DFT results

compound & symmetry & theory & ν of the strongest IR band [cm⁻¹] & maximum IR mode intensity [km/mol] & sum of infrared (IR) band intensities [km/mol] & frequency of the highest polar LO mode [cm⁻¹] \\
\hline
rhombohedral InScS$_2$ & R3m, rhombohedral & r2SCAN & 223 & 1612 & 3251 & 369 \\
Ca4RuO6 & R-3c & PBEsol+U & 489 & 1817 & 8877 & 646 \\
tetragonal AgYOTe & P4/nmm, tetragonal & r2SCAN & 332 & 1544 & 2924 & 532 \\
H-type La2Si2O7 & P-1 & r2SCAN & 935 & 687 & 9191 & 1060 \\
Ba2SrWO6 & C2/m & r2SCAN & 547 & 1513 & 10329 & 700 \\
La4VOSe6 & P63mc & r²SCAN and PBEsol+U & 335 & 1493 & 5516 & 367 \\
MgAu2(SO4)4 & Fdd2 & r2SCAN & 870 & 3574 & 15134 & 1355 \\
tetragonal PdRb$_2$CsF$_5$ & P4/mbm, tetragonal & r2SCAN & 527 & 330 & 1246 & 564 \\
hexagonal GaMnGd$_3$S$_7$ & P6$_3$, hexagonal & r²SCAN and HSE06 & 204 & 1062 & 5590 & 397 \\
monoclinic UCaBa$_2$O$_6$ & P2$_1$/c, monoclinic & r2SCAN & 517 & 1441 & 7923 & 659 \\
triclinic NiW$_3$P$_6$O$_{24}$ & P1, triclinic & r²SCAN+U and HSE06 & 832 & 7427 & 47045 & 1322 \\
triclinic In$_2$FeTeSe$_3$ & P1, triclinic & r²SCAN+rVV10 and PBEsol+U & 218 & 175 & 1089 & 240 \\